compound & space group & case & theory & remark & result \\
\hline
cubic Cu$_3$N & - & biaxially strained by +1.6% in the (110) plane & r2SCAN+D3(BJ)-ATM & - & energy relative to the unstrained cell 3.708 meV/atom; mean in-plane stress, positive in tension 2.722 GPa \\
CoIr$_2$In$_3$ & P$\bar{3}$m1, #164 & - & PBEsol & - & lowest optical phonon at the zone centre (negative if imaginary) 85.72 cm⁻¹ \\
CO$_2$ & P4$_2$/mnm, #136 & initially P42/mnm & GAM & doubtful: it includes the strain energy of another functional's geometry & formation energy -1.30 eV/atom \\
Cu$_8$Ge & I4/mmm, #139 & at 10 GPa & PBEsol & - & density of states within about 0.2 eV of the Fermi level 0.280 states/eV per atom \\